{"compound": "orthorhombic CdP2 (cadmium diphosphide)", "space_group": "Pna21", "system": "pressurized to 1 GPa", "method": "r²SCAN", "average electron effective mass [mₑ]": 0.50}
{"compound": "Ni2SiO4", "space_group": "Fd-3m", "system": "at 5 GPa", "method": "r²SCAN", "average electron effective mass [mₑ]": 1.29}
{"compound": "β-tellurium trioxide", "system": "ε_[0001] = -2.4%, uniaxial", "method": "SG4", "average electron effective mass [mₑ]": 0.53}
{"compound": "B3 beryllium sulphide", "system": "ε_biax = +1% in the (001) plane", "method": "r²SCAN", "average electron effective mass [mₑ]": 0.37}
{"compound": "orthorhombic CClN", "space_group": "Imm2", "method": "LDA", "average electron effective mass [mₑ]": 1.03}
{"compound": "Na2AuGaF6", "space_group": "C2/m", "system": "+1% biaxial strain in the (100) plane, other dimensions held", "method": "HSE06", "average electron effective mass [mₑ]": 0.80}
{"compound": "orthorhombic CSe2 (carbon diselenide)", "space_group": "Cmce", "method": "rVV10", "average electron effective mass [mₑ]": 1.02}
{"compound": "C7H4NiO2S7", "space_group": "C2/c", "system": "at 1 GPa", "method": "r2SCAN+D3(BJ)", "average electron effective mass [mₑ]": 3.78}
{"compound": "COS", "space_group": "R3m", "method": "optB88-vdW", "average electron effective mass [mₑ]": 1.86}
{"compound": "trigonal HfW2O8 (hafnium tungstate)", "space_group": "P-3m1", "method": "HSE06+D3(BJ)", "average electron effective mass [mₑ]": 0.81}
{"compound": "HfSSe", "space_group": "C2/m", "method": "mBEEF", "average electron effective mass [mₑ]": 0.58}
{"compound": "Sr2FeNbO6", "space_group": "I4/m", "method": "vdW-DF2", "remark": "not the ground state; doubtful", "average electron effective mass [mₑ]": 0.89}
{"compound": "rhombohedral LiYbS2 (lithium ytterbium sulfide)", "space_group": "R-3m", "method": "HSEsol", "average electron effective mass [mₑ]": 0.40}
{"compound": "monoclinic LiCsTeBr4Cl2", "space_group": "C2", "method": "HSE06", "average electron effective mass [mₑ]": 1.51}
{"compound": "monoclinic Zn2Si2P3Sb", "space_group": "C2", "method": "PBEsol+D3", "average electron effective mass [mₑ]": 0.26}
{"compound": "trigonal Al3InSbAs3", "space_group": "P3m1", "method": "PBEsol", "average electron effective mass [mₑ]": 0.08}
{"compound": "orthorhombic MgCaSrPAs", "space_group": "Cmc21", "system": "ε_biax = +1.2% in the (100) plane", "method": "PBEsol+D3(BJ)", "average electron effective mass [mₑ]": 0.33}
{"compound": "As5P", "system": "2D sheet, in-plane εxx = εyy = +1.5%", "method": "LDA", "average electron effective mass [mₑ]": 0.07}
{"compound": "monoclinic AlIn5P6", "space_group": "Pm", "system": "+2.25% (010) biaxial strain, out-of-plane dimension fixed", "method": "HSE06", "average electron effective mass [mₑ]": 0.09}
{"compound": "cubic TlRhVLi", "space_group": "F-43m", "method": "r²SCAN", "remark": "doubtful", "average electron effective mass [mₑ]": 0.69}
{"compound": "hexagonal strontium nickelate", "system": "ε_[1-100] = -1.5%, uniaxial", "method": "PBEsol", "remark": "doubtful", "average electron effective mass [mₑ]": 1.20}
{"compound": "ilmenite-type magnesium metagermanate", "method": "mBJ", "average electron effective mass [mₑ]": 0.43}
{"compound": "monoclinic Sn3Ge3STe5", "space_group": "Cm", "method": "r²SCAN", "remark": "doubtful", "average electron effective mass [mₑ]": 0.29}
{"compound": "hexagonal SnO2 (stannic oxide)", "space_group": "P6222", "method": "PBEsol", "average electron effective mass [mₑ]": 0.36, "expt.": "SnO2 (P42/mnm): electron mass = 0.3 m_e (density-of-states)"}